First-principles data

Compound & Space group & System & measured & Method & Remark & Result \\
\hline
CaNiAl2 & Cmcm & - & - & r2SCAN & - & shear modulus 47 GPa; modulus of elasticity 113 GPa \\
ScSbS$_{3}$ & Pnma, #62 & - & - & G₀W₀@r2SCAN (with r2SCAN's spin-orbit coupling added) & - & calculated spin-orbit-corrected G0W0 minimum direct gap 2.38 eV; calculated ΔE$_{g}$ (direct minus fundamental, SOC-corrected G0W0) 0.10 eV \\
BaPd$_{3}$Bi$_{2}$ & C2/m, #12 & - & - & r2SCAN & - & shear modulus 22 GPa; modulus of elasticity 60 GPa \\
CaSc2Ti2Rh5 & P4/mmm & - & - & r2SCAN & - & mass density 7.42 g/cm^3; ΔE vs. competing phases 6 meV/atom; cohesive energy 5.54 eV per atom; DOS at E$_{F}$ 0.46 per eV per atom \\
Mg$_{3}$Al$_{4}$Rh(HPO$_{4}$)$_{4}$(PO$_{4}$)$_{4}$·8H$_{2}$O & P1, #1 & - & - & HSE06 & - & calculated band gap 3.49 eV \\
CoTi2O5 & Cmcm & (100) surface & - & r2SCAN+U+rVV10 & - & surface energy γ 1.14 J/m² \\
Heusler MgNi$_{2}$In(331) surface & - & spin polarisation off & - & r2SCAN & - & workfunction 4.10 eV \\
tetragonal CeCu4Si3 & P4/mmm, tetragonal & - & - & r2SCAN & the magnetic order is undecided & maximum atomic magnetic moment μ$_{max}$ 0.71 μB; J$_{s}$ 0.07 T; abs((N_↑ − N_↓)/(N_↑ + N_↓)) at E$_{F}$ 38 % \\
Y$_{4}$HgSe$_{2}$(130) surface & Cmcm, #63 & - & - & r2SCAN+rVV10 & - & workfunction 3.27 eV \\
FeNb$_{4}$V$_{3}$Se$_{20}$ & Pm, #6 & - & - & r2SCAN+rVV10 & - & E$_{f}$ -0.77 eV per atom \\
Pd$_{3}$Te$_{2}$ & Cmcm, #63 & - & density = 9.87 g/cm³ (Rh3Te2 type, X-ray density, X-ray diffraction) & r2SCAN+rVV10 & - & mass density 9.77 g/cm^3; ΔE vs. competing phases 45 meV/atom; cohesive energy 4.01 eV per atom; DOS at E$_{F}$ 0.53 per eV per atom \\
BaPt$_{4}$As$_{6}$(010) surface & C2/c, #15 & - & - & r2SCAN & - & workfunction 4.35 eV \\
Gd$_{2}$SnO$_{5}$ & Pnma, #62 & - & - & r2SCAN & the magnetic order is undecided & magnetic moment per atom 0.00 μB/atom \\
NiOsSb$_{4}$ & P2/m, #10 & - & - & r2SCAN & the magnetic order is undecided & magnetic moment per atom 0.00 μB/atom \\
Ca$_{3}$Mg & P4/mmm, #123 & - & - & r2SCAN & - & K$_{0}$ 21 GPa \\
AcIr2Zn4 & P42/mnm & - & - & RPBE & - & RPBE ΔE$_{ads}$(*H) -0.43 eV \\
chalcopyrite BeGeAs$_{2}$ & - & - & - & HSE06 & - & calculated direct band gap 1.71 eV \\
C$_{6}$N$_{4}$ & P2$_{1}$/c, #14 & - & - & r2SCAN+rVV10 & - & K$_{0}$ 10 GPa \\
Sr$_{4}$V$_{3}$O$_{10}$ & I4/mmm, #139 & u: 5.8, double counting: fixed, kelvin: 600 & - & r2SCAN+DMFT at 600 K with U = 5.8 eV and a fixed double counting, paramagnetic & - & calculated paramagnetic-phase band gap from dynamical mean-field theory 0.0 eV \\
Ba$_{3}$Fe$_{10}$SnO$_{20}$(100) surface & C2/m, #12 & - & - & r2SCAN & - & anion-site hydrogen adsorption energy ΔE$_{ads}$ -1.12 eV \\
AlVO3 & R-3 & start: r²SCAN & - & spin-polarised G₀W₀@r2SCAN & - & energy of the lowest unoccupied d state above the CBM (G0W0 from r2SCAN) 0.00 eV \\
LaAg2Bi2 & Cmcm & (131) surface & - & r2SCAN+rVV10 & - & workfunction 3.88 eV \\
Sr$_{2}$Pt$_{2}$Cu(001) surface & Immm, #71 & - & - & learned potential, on a structure that it relaxed and DFT didn't & - & ΔE_H* (MLFF energy and relaxation, not DFT-relaxed) -0.25 eV \\
ZnAlPSe & R3m, #160 & - & - & r2SCAN+rVV10 & - & shear modulus 41 GPa; modulus of elasticity 104 GPa \\